According to DFT (r2SCAN), Pb2Fe2OS2F2 (I4/mmm) (at 2 GPa) has a volume of 16.1 Å³/atom.
At the DFT (PBEsol) level, CaLaCoCu (#5) shows a volume of 21.6 Å³/atom.